Simulation summary

## barium lead fluoride (BaPbF6) (R-3, #148), [1-100], [0001] shear strain component = +2.25%
HSE12s results
calculated lowest direct band-gap energy E_dir: 5.996 eV